Q: What does r2SCAN give for the Mo (bcc)–PtAl (B20) heterojunction with (110)/(001) interface planes (listed from the bottom up, matched at 20:6 surface cells, strained by up to 1%, each crystal's close-packed rows turned from the last one's by 6°) (remark: an idealized interface)?
A: The net sheet charge density of the lower Mo (Bader partitioning) is 1.2 e/nm² and the areal net Bader charge of the upper PtAl is -1.2 e/nm².